Calculated properties

Compound, Symmetry, Case, Method, Remark, Result
11.2 Cl/nm² adsorbed on the initially bare 4H-SiC (11-20) surface, -, 1.07 nm² surface cell, HSE06//r2SCAN+rVV10, "a rebuilt layer, which a real surface needn't reach; r2SCAN+rVV10 missed its lab check on level shifts", "vacuum-level shift ΔE_vac from the unmodified surface, with the slab-interior potential as reference 0.13 eV"
single H trapped at an O vacancy in amorphous In–Ge–O with an In:Ge cation ratio of 5:1, -, "q = +1, H–In = 1.88 and 2.06 Å, nearest O at 2.87 Å from H", r2SCAN, a learned potential made the glass; this method's wavenumbers just missed their lab check, wavenumber of the stiffest harmonic H mode 1369 cm^-1; net charge on H by Bader partitioning -0.46 e
Al-for-Si substitution at the (101) twin boundary of C54-TiSi2, -, "1.24 solute atoms per nm², with a the shortest axis and c the longest", r2SCAN, -, "shortest Al-Si contact 2.57 Å; shortest Al-Ti contact 2.62 Å; Bader partial charge on the Al solute 1.09 e; segregation-induced normal expansion of the grain boundary, relative to the undecorated boundary 0.01 Å"
monoclinic hafnium dioxide, -, "Si_Hf–La_Hf center, defect charge of -1", r2SCAN, such values missed their lab check, initial-state ΔBE(O 1s) vs. defect-free crystal (single atom at r = 4.1 Å from defect center) -0.67 eV
HfF4(-111), -, "reaction Hf* + F* + C2H6(g) → Hf(C2H5)* + HF(g) at a top Hf atom (originally bonded to 6 F), 1.78 nm² surface cell", ωB97M-V//r2SCAN+rVV10, not checked against measurements, reaction energy of the ligand's uptake 2.27 eV
Ti2CN, I41/amd, "vacancy-assisted platinum migration, ordered compound, not a random alloy, X_Ti–V_Ti pair (X = migrating atom)", PBEsol on r2SCAN geometries, not checked against measurements; activation energies built on it missed their lab check, "migration barrier in all three dimensions 3.92 eV; highest transition-state energy among the impurity hops, referenced to the ground-state impurity–vacancy complex 1.94 eV"
"Ge(110), with one F on each top Ge atom", -, "etch step (*Ge)GeF3 + HF(g) → *GeH + GeF4(g) (HF breaking the last Ge-Ge back bond; once the site has reacted with 2 F2), 1.36 nm² cell", HSE06-D3(BJ)//r2SCAN+rVV10 with a ωB97M-V cluster correction, not checked against measurements, reactant adsorption energy (negative if bound) -0.22 eV
P_Si–H complex near the interface between SiO2 and the polar faces of 4H-SiC, -, "interface 1 (SiO2 on the silicon face, (0001), of 4H-SiC), 3.2 Å into the 4H-SiC", HSE06, one site in one model; the passivant doesn't stay bonded at the defect; this method missed its lab check, thermodynamic charge-state transition energy (+2/0) measured from the valence band top of 4H-SiC 1.33 eV
silicon, -, "C_i–Zn_Si center, total spin moment of 1 μB in the -1 charge state and 0 μB in the -2 charge state, with a metastable structure in the -1 charge state", r2SCAN, the same atoms are lower as another defect; such values missed their lab check, "E(q = -1, R_eq of q = -2) − E(q = -1, R_eq of q = -1) 0.08 eV; electron–phonon coupling strength (Huang–Rhys factor) in charge state -1, from the geometry of charge state -2 2.6; effective phonon frequency ħΩ for charge state -1 in the -1/-2 configuration coordinate diagram 30 meV; E(q = -2, R_eq of q = -1) − E(q = -2, R_eq of q = -2) 0.08 eV; electron–phonon coupling strength (Huang–Rhys factor) in charge state -2, from the geometry of charge state -1 2.6; effective phonon frequency ħΩ for charge state -2 in the -1/-2 configuration coordinate diagram 30 meV"
Nb2N, P-31m, Ir migration by the interstitial mechanism, RPBE on r2SCAN geometries, "not checked against measurements; a lower, disordered structure isn't counted", "migration energy in the (001) plane 0.70 eV; migration barrier in all three dimensions 1.66 eV; transition-state solution energy of Ir, highest saddle, vs. elemental bulk Ir 6.44 eV"
bare Co(0001), -, "N atom (in C6H18N3Ti; bonded to 2 C and Ti; one of 2 alike) of the adsorbed product of the step Ti(NMe2)4 → Ti(NMe2)3* + NMe2*, coverage 1.19 per nm²", PBEsol ΔSCF on r2SCAN+rVV10 geometries, not checked against measurements; the product may have lower forms; the hole is probably overscreened in this small cell, N 1s BE shift vs. N bonded to 2 C and Ti in Ti(NMe2)4(g) (adsorbate-free surface WF added) 0.11 eV
initially clean W(110) with 10.6 H atoms added per nm², -, "recoil ejection of W from the surface, surface-normal outward recoil, E_r = 11.64 eV, W with 10 W-W / 3 W-H bonds to the surface, 1.06 Å below the topmost atom, lateral cell 0.85 nm², 0 K, one trajectory", r2SCAN molecular dynamics, -, normal translational energy E_n of W at time 161.51 fs 1.37 eV; normal translational energy E_n of W at time 208.18 fs 0.95 eV; normal translational energy E_n of W at time 261.05 fs 0.76 eV
reaction TiI4* + H* → TiI3* + HI* on Al-terminated γ-TiAl(110) precovered with 8.8 H per nm², -, surface cell area 1.37 nm², rev-vdW-DF2, "this method missed its lab check on clean surfaces' barriers; the barrier may be too high, as the path starts above the reactants' lowest state; the layer rearranges into a higher form than its reference, and a lower one may exist; the path's real top is probably higher; only an estimate, as no saddle converged", activation energy E_a (reference: reactants adsorbed separately) 2.61 eV
β-silicon nitride, -, "H_i–Ge_Si center, total spin moment of 1 μB in the -2 charge state and 0 μB in the -3 charge state, with a metastable structure in the -2 charge state", DD-r2SCAN, "it has rearranged away from the named sites; one charge is never the lowest (negative U); the pair isn't bound at some charges; such barriers missed their lab check, and real ones can be far lower", "height of the crossing point above the initial-state minimum in the configuration coordinate diagram, electron capture at q = -2 0.00 eV; activation barrier for capture of an electron at charge -2, Marcus model 0.01 eV; Marcus hole-capture barrier, q = -3 2.18 eV"
HF-induced splitting of InCl2(H2O)-OIn(OH)2(H2O) (In2O3 model cluster) at its In–O bond with H3O⁺ as co-reactant under aqueous conditions, -, "3 extra explicit H2O, [preassociated etchant] = 1 M, via initial coordination of the entering group to the metal", ωB97M-V/SMD//B3LYP-D4, "this method missed its lab check; includes the metal's uptake of water; the metal may hold too few waters; forms with a further bridge, which can be much lower, were left out", "Gibbs free energy of the first transition state (In-F bond formation) relative to the separated reactants at 25 °C -101.9 kJ mol⁻¹; Gibbs free energy of the intermediate (bond intact, new non-water ligand on the metal) relative to the separated reactants at 25 °C -135.8 kJ mol⁻¹; ΔG_TS2 relative to the free reactants (In-O breaking, T = 25 °C) -89.7 kJ mol⁻¹; ΔG_PC relative to isolated reactants (T = 25 °C) -111.1 kJ mol⁻¹"
adsorbate-free θ-phase TaN(0001) with Ta as the top layer, -, "ordered monolayer of the phosphonic acid C6H7O3P (R-PO(OH)2 → RPO3H* + ½ H2, R = phenyl), surface density 4.48 molecules per nm², 2 in each cell", rev-vdW-DF2, "this kind of calculation missed its lab check; a packing with broken molecules is lower, so the layer may not last", "molecular layer thickness, taken as the vertical distance from the uncoated surface's top atom to the layer's top atom, H not counted 7.3 Å"